Formula & Space group & System & Theory & Remark & Result \\
\hline
In$_{2}$Se & P-3m1 & (0001) surface plane, 11.1 Å film & DFT (PBEsol) & - & average DOS within approximately ±0.2 eV of the Fermi level 0.424 states/eV per atom \\
CuCeOTe & P4/nmm & (1 0 1) surface plane, 11.1 Å film & DFT (PBEsol) & - & average DOS within approximately ±0.2 eV of the Fermi level 1.652 states/eV per atom; electron spin polarization in an energy window around E$_{F}$ 97.60 %; largest local spin magnetic moment μ$_{spin}$ 0.844 μB \\
Pd5Sn & Cmme & (110) surface, 6.8 Å film & HSE06 hybrid DFT & - & average DOS within approximately ±0.2 eV of the Fermi level 0.431 states/eV per atom \\
Cu$_{5}$Rh & P4/mmm & (1 1 0) surface plane, 7.3 Å film & r2SCAN meta-GGA & doubtful & average DOS within approximately ±0.2 eV of the Fermi level 0.801 states/eV per atom \\
IrLi$_{2}$Si$_{3}$ & P6$_{3}$/mmc & (10-10) surface plane, 4.3 Å film & HSE12 & doubtful & average DOS within approximately ±0.2 eV of the Fermi level 0.171 states/eV per atom \\
Ni$_{3}$Co$_{8}$Fe & P-31m & (10-10) surface plane, 7.4 Å film & r2SCAN meta-GGA & - & average DOS within approximately ±0.2 eV of the Fermi level 0.893 states/eV per atom; electron spin polarization in an energy window around E$_{F}$ -60.51 %; largest local spin magnetic moment μ$_{spin}$ 2.864 μB \\
YAlSi2 & P-3m1 & - & MS1 & - & average DOS within approximately ±0.2 eV of the Fermi level 0.273 states/eV per atom \\
InCuSc & P-62m & (10-10) surface plane, 19.0 Å film & DFT-LDA & doubtful & average DOS within approximately ±0.2 eV of the Fermi level 0.568 states/eV per atom \\
Pd$_{6}$Ge$_{2}$S & P-62m & (10-10) surface plane, 6.0 Å film & HSE06 hybrid DFT & - & average DOS within approximately ±0.2 eV of the Fermi level 0.317 states/eV per atom \\
InAuPd$_{3}$ & Cmcm & (1 0 0) surface plane, 9.2 Å film & GAM & - & average DOS within approximately ±0.2 eV of the Fermi level 0.468 states/eV per atom \\
BaCaPt2Ga2 & P-3m1 & - & HSE06 hybrid DFT & - & average DOS within approximately ±0.2 eV of the Fermi level 0.439 states/eV per atom \\
WTaS$_{3}$Se & Pm & atomically thin sheet, 2 layers & HSE12+SOC & - & average DOS within approximately ±0.2 eV of the Fermi level 0.231 states/eV per atom \\
Zr2ZnAl & - & (100) film, about 11 Å thick ({110} on the underlying tetragonal axes) & r2SCAN meta-GGA & - & average DOS within approximately ±0.2 eV of the Fermi level 0.875 states/eV per atom \\
Sc3Pd2Zn3 & P-62m & (10-10) surface, 11.9 Å film & HISS+SOC & - & average DOS within approximately ±0.2 eV of the Fermi level 0.611 states/eV per atom \\
CaCo2As2 & I4/mmm & (101) surface, 11.0 Å film & DFT (PBEsol) & - & average DOS within approximately ±0.2 eV of the Fermi level 0.693 states/eV per atom; electron spin polarization in an energy window around E$_{F}$ 8.47 %; largest local spin magnetic moment μ$_{spin}$ 0.199 μB \\
Ru$_{5}$W & P-62m & (10-10) surface plane, 8.2 Å film & DFT (PBEsol) & - & average DOS within approximately ±0.2 eV of the Fermi level 1.283 states/eV per atom \\
VTi$_{3}$C$_{2}$P$_{2}$ & P3m1 & (11-20) surface plane, 6.2 Å film & r2SCAN meta-GGA & - & average DOS within approximately ±0.2 eV of the Fermi level 0.487 states/eV per atom \\
Ni2HfGe2 & P4/nmm & (100) surface, 7.5 Å film & DFT (PBEsol) & - & average DOS within approximately ±0.2 eV of the Fermi level 0.621 states/eV per atom \\
ScY$_{2}$Mg & P4mm & (1 1 0) surface plane, 12.4 Å film & DFT (PBEsol) & - & average DOS within approximately ±0.2 eV of the Fermi level 1.629 states/eV per atom \\
ReLiO$_{3}$ & R3c & - & HSE12 & - & average DOS within approximately ±0.2 eV of the Fermi level 0.345 states/eV per atom \\
Zn$_{2}$Pd$_{2}$Zr & P4/mbm & (1 0 0) surface plane, 11.0 Å film & HSE06 hybrid DFT & - & average DOS within approximately ±0.2 eV of the Fermi level 0.552 states/eV per atom \\
Ti$_{2}$ZrScP$_{2}$ & I4mm & (1 0 0) surface plane, 7.3 Å film & HSE12s & - & average DOS within approximately ±0.2 eV of the Fermi level 0.662 states/eV per atom \\
NbCrTe5 & P21/m & (010) surface, 9.3 Å film & DFT (PBEsol) & - & average DOS within approximately ±0.2 eV of the Fermi level 0.508 states/eV per atom; electron spin polarization in an energy window around E$_{F}$ 37.43 %; largest local spin magnetic moment μ$_{spin}$ 3.027 μB \\
TaMgN$_{2}$ & I4$_{1}$/amd & (1 0 1) surface plane, 3.8 Å film & MS-B86bl & - & average DOS within approximately ±0.2 eV of the Fermi level 0.511 states/eV per atom \\